DFT results

Compound; Space group; Method; Remark; Energy of mixing from In2GaAlP4 and In2GaAlSb4 in the I-4 structure [meV/atom]
triclinic AlGaIn2Sb3P; P1, #1; HSE06; doubtful: it includes the strain energy of another functional's geometry; 26.84